Computed values

## neutral C atom interacting with a neutral Ba atom in vacuum, lowest electronic state found, relative to the separate atoms
scalar-relativistic MP2 results
remark: not checked against measurements
interaction energy at a separation of 0.15 Å: 10867.6 eV
interaction energy at a separation of 0.2 Å: 6256.8 eV
interaction energy at a separation of 0.25 Å: 3865.1 eV
interaction energy at a separation of 0.3 Å: 2547.0 eV
interaction energy at a separation of 0.35 Å: 1774.5 eV
interaction energy at a separation of 0.4 Å: 1282.9 eV

## neutral Al atom interacting with a neutral Ag atom in vacuum, lowest electronic state found, relative to the separate atoms
scalar-relativistic CCSD(T) results
remark: not checked against measurements
interaction energy at a separation of 1.1 Å: 63.05 eV
interaction energy at a separation of 1.2 Å: 39.59 eV
interaction energy at a separation of 1.3 Å: 25.00 eV
interaction energy at a separation of 1.4 Å: 15.65 eV
interaction energy at a separation of 1.5 Å: 9.598 eV
interaction energy at a separation of 1.6 Å: 5.594 eV

## neutral Kr atom interacting with a neutral Sr atom in vacuum, lowest electronic state found, relative to the separate atoms
scalar-relativistic r2SCAN results
remark: not checked against measurements
interaction energy at a separation of 0.3 Å: 8699.4 eV
interaction energy at a separation of 0.35 Å: 5866.4 eV
interaction energy at a separation of 0.4 Å: 4065.7 eV
interaction energy at a separation of 0.45 Å: 2940.0 eV
interaction energy at a separation of 0.5 Å: 2191.3 eV
interaction energy at a separation of 0.6 Å: 1178.1 eV

## an isolated pair of neutral Ga and Zr atoms, lowest electronic state found, relative to the separate atoms
scalar-relativistic LDA results
remark: not checked against measurements
interaction energy at a separation of 2.2 Å: -1.842 eV
interaction energy at a separation of 2.4 Å: -2.522 eV

## an isolated pair of neutral Cu and Ge atoms, lowest electronic state found, relative to the separate atoms
scalar-relativistic ωB97M-V results
remark: not checked against measurements
interaction energy at a separation of 1.2 Å: 35.58 eV
interaction energy at a separation of 1.3 Å: 21.66 eV
interaction energy at a separation of 1.4 Å: 13.02 eV
interaction energy at a separation of 1.5 Å: 7.410 eV
interaction energy at a separation of 1.6 Å: 3.739 eV
interaction energy at a separation of 1.8 Å: -0.122 eV

## neutral Rb atom interacting with a neutral Mo atom in vacuum, lowest electronic state found, relative to the separate atoms
scalar-relativistic Hartree-Fock results
remark: not checked against measurements
interaction energy at a separation of 0.3 Å: 9636.8 eV
interaction energy at a separation of 0.4 Å: 4544.2 eV
interaction energy at a separation of 0.45 Å: 3292.2 eV
interaction energy at a separation of 0.5 Å: 2347.8 eV
interaction energy at a separation of 0.6 Å: 1285.2 eV
interaction energy at a separation of 0.7 Å: 771.3 eV

## neutral As atom interacting with a neutral Sn atom in vacuum, lowest electronic state found, relative to the separate atoms
scalar-relativistic ωB97M-V results
remark: not checked against measurements
interaction energy at a separation of 0.3 Å: 9941.5 eV
interaction energy at a separation of 0.35 Å: 6710.5 eV
interaction energy at a separation of 0.4 Å: 4748.6 eV
interaction energy at a separation of 0.45 Å: 3351.7 eV
interaction energy at a separation of 0.5 Å: 2399.8 eV
interaction energy at a separation of 0.6 Å: 1336.9 eV

## neutral O atom interacting with a neutral Rh atom in vacuum, lowest electronic state found, relative to the separate atoms
scalar-relativistic LDA results
remark: not checked against measurements
interaction energy at a separation of 0.15 Å: 11739.5 eV
interaction energy at a separation of 0.2 Å: 6851.8 eV
interaction energy at a separation of 0.25 Å: 4266.5 eV
interaction energy at a separation of 0.3 Å: 2775.5 eV
interaction energy at a separation of 0.35 Å: 1885.7 eV
interaction energy at a separation of 0.4 Å: 1333.4 eV

## neutral Ge atom interacting with a neutral Kr atom in vacuum, lowest electronic state found, relative to the separate atoms
scalar-relativistic CCSD(T) results
remark: not checked against measurements
interaction energy at a separation of 0.8 Å: 343.0 eV
interaction energy at a separation of 0.9 Å: 213.4 eV
interaction energy at a separation of 1 Å: 139.2 eV
interaction energy at a separation of 1.1 Å: 93.42 eV
interaction energy at a separation of 1.2 Å: 63.50 eV
interaction energy at a separation of 1.3 Å: 43.35 eV

## neutral F atom interacting with a neutral W atom in vacuum, lowest electronic state found, relative to the separate atoms
scalar-relativistic Hartree-Fock results
remark: not checked against measurements
interaction energy at a separation of 0.5 Å: 970.4 eV
interaction energy at a separation of 0.6 Å: 527.4 eV
interaction energy at a separation of 0.7 Å: 292.8 eV

## an isolated pair of neutral Zn and Br atoms, lowest electronic state found, relative to the separate atoms
scalar-relativistic ωB97M-V results
remark: not checked against measurements
interaction energy at a separation of 0.6 Å: 936.9 eV
interaction energy at a separation of 0.7 Å: 544.0 eV
interaction energy at a separation of 0.8 Å: 306.0 eV
interaction energy at a separation of 0.9 Å: 179.6 eV
interaction energy at a separation of 1 Å: 109.8 eV
interaction energy at a separation of 1.1 Å: 69.09 eV

## neutral Mg atom interacting with a neutral Fe atom in vacuum, lowest electronic state found, relative to the separate atoms
scalar-relativistic PBE0 results
remark: not checked against measurements
interaction energy at a separation of 0.15 Å: 10627.8 eV
interaction energy at a separation of 0.2 Å: 6055.5 eV
interaction energy at a separation of 0.25 Å: 3829.6 eV
interaction energy at a separation of 0.3 Å: 2583.0 eV
interaction energy at a separation of 0.35 Å: 1740.0 eV
interaction energy at a separation of 0.4 Å: 1201.6 eV

## an isolated pair of neutral Cl and W atoms, lowest electronic state found, relative to the separate atoms
scalar-relativistic LDA results
remark: not checked against measurements
interaction energy at a separation of 0.7 Å: 549.4 eV
interaction energy at a separation of 0.8 Å: 333.8 eV
interaction energy at a separation of 0.9 Å: 204.5 eV

## neutral B atom interacting with a neutral P atom in vacuum, lowest electronic state found, relative to the separate atoms
scalar-relativistic r2SCAN results
remark: not checked against measurements
interaction energy at a separation of 0.07 Å: 9751.3 eV
interaction energy at a separation of 0.1 Å: 5796.9 eV
interaction energy at a separation of 0.125 Å: 4077.6 eV
interaction energy at a separation of 0.15 Å: 3017.8 eV
interaction energy at a separation of 0.2 Å: 1837.7 eV
interaction energy at a separation of 0.25 Å: 1217.3 eV

## neutral Cu atom interacting with a neutral Cs atom in vacuum, lowest electronic state found, relative to the separate atoms
scalar-relativistic r2SCAN results
remark: not checked against measurements
interaction energy at a separation of 1.4 Å: 27.17 eV
interaction energy at a separation of 1.5 Å: 17.51 eV
interaction energy at a separation of 1.6 Å: 11.12 eV
interaction energy at a separation of 1.8 Å: 4.085 eV
interaction energy at a separation of 2 Å: 0.964 eV
interaction energy at a separation of 2.2 Å: -0.488 eV

## neutral Xe atom interacting with a neutral Pt atom in vacuum, lowest electronic state found, relative to the separate atoms
scalar-relativistic MP2 results
remark: not checked against measurements
interaction energy at a separation of 0.45 Å: 6222.0 eV
interaction energy at a separation of 0.5 Å: 4503.4 eV
interaction energy at a separation of 0.6 Å: 2524.0 eV
interaction energy at a separation of 0.7 Å: 1462.0 eV
interaction energy at a separation of 0.8 Å: 878.8 eV
interaction energy at a separation of 0.9 Å: 549.8 eV

## neutral Kr atom interacting with a neutral Lu atom in vacuum, lowest electronic state found, relative to the separate atoms
scalar-relativistic Hartree-Fock results
remark: not checked against measurements
interaction energy at a separation of 3.75 Å: 0.114 eV

## neutral Pd atom interacting with a neutral Hf atom in vacuum, lowest electronic state found, relative to the separate atoms
scalar-relativistic MP2 results
remark: not checked against measurements
interaction energy at a separation of 0.4 Å: 7481.6 eV
interaction energy at a separation of 0.45 Å: 5187.2 eV
interaction energy at a separation of 0.5 Å: 3638.2 eV
interaction energy at a separation of 0.6 Å: 1932.0 eV
interaction energy at a separation of 0.7 Å: 1094.4 eV
interaction energy at a separation of 0.8 Å: 632.3 eV

## neutral Cd atom interacting with a neutral Xe atom in vacuum, lowest electronic state found, relative to the separate atoms
scalar-relativistic r2SCAN results
remark: not checked against measurements
interaction energy at a separation of 1.4 Å: 57.77 eV
interaction energy at a separation of 1.5 Å: 40.07 eV
interaction energy at a separation of 1.6 Å: 28.16 eV
interaction energy at a separation of 1.8 Å: 14.33 eV
interaction energy at a separation of 2 Å: 7.542 eV
interaction energy at a separation of 2.2 Å: 4.100 eV

## an isolated pair of neutral Cr and As atoms, lowest electronic state found, relative to the separate atoms
scalar-relativistic ωB97M-V results
remark: not checked against measurements
interaction energy at a separation of 0.25 Å: 8426.2 eV
interaction energy at a separation of 0.3 Å: 5483.8 eV
interaction energy at a separation of 0.35 Å: 3783.0 eV
interaction energy at a separation of 0.4 Å: 2608.6 eV
interaction energy at a separation of 0.45 Å: 1807.0 eV
interaction energy at a separation of 0.5 Å: 1287.9 eV

## neutral Ne atom interacting with a neutral Ba atom in vacuum, lowest electronic state found, relative to the separate atoms
scalar-relativistic Hartree-Fock results
remark: not checked against measurements
interaction energy at a separation of 0.2 Å: 9831.0 eV
interaction energy at a separation of 0.25 Å: 6059.0 eV
interaction energy at a separation of 0.3 Å: 4028.2 eV
interaction energy at a separation of 0.4 Å: 1991.7 eV
interaction energy at a separation of 0.45 Å: 1439.8 eV
interaction energy at a separation of 0.5 Å: 1067.4 eV

## an isolated pair of neutral K and I atoms, lowest electronic state found, relative to the separate atoms
scalar-relativistic PBE0 results
remark: not checked against measurements
interaction energy at a separation of 2 Å: 4.040 eV
interaction energy at a separation of 2.2 Å: 0.259 eV
interaction energy at a separation of 2.4 Å: -1.805 eV
interaction energy at a separation of 2.6 Å: -2.858 eV

## neutral O atom interacting with a neutral La atom in vacuum, lowest electronic state found, relative to the separate atoms
scalar-relativistic CCSD(T) results
remark: not checked against measurements
interaction energy at a separation of 0.2 Å: 8131.3 eV
interaction energy at a separation of 0.25 Å: 4996.3 eV
interaction energy at a separation of 0.4 Å: 1634.0 eV
interaction energy at a separation of 0.5 Å: 865.0 eV
interaction energy at a separation of 0.6 Å: 494.4 eV
interaction energy at a separation of 0.7 Å: 301.7 eV

## an isolated pair of neutral Ne and Te atoms, lowest electronic state found, relative to the separate atoms
scalar-relativistic PBE0 results
remark: not checked against measurements
interaction energy at a separation of 1.1 Å: 55.35 eV
interaction energy at a separation of 1.2 Å: 34.95 eV
interaction energy at a separation of 1.3 Å: 22.45 eV
interaction energy at a separation of 1.4 Å: 14.70 eV
interaction energy at a separation of 1.5 Å: 9.847 eV
interaction energy at a separation of 1.6 Å: 6.772 eV